Al3Ru2, (001) thin film, about 14 Å thick, with Ti for the outermost Al by DFT-PBEsol => net spin moment 0.06 Bohr magnetons per atom
FeSb2, (010) film, about 13 Å thick, with Sn for the outermost Sb by DFT (LDA) => net spin moment 0.24 Bohr magnetons per atom
HfVO4 (P21) by vdW-DF-cx => net spin moment 0.17 Bohr magnetons per atom
hexagonal RhFeGe (P-62m, #189) by rev-vdW-DF2 => net spin moment 0.94 Bohr magnetons per atom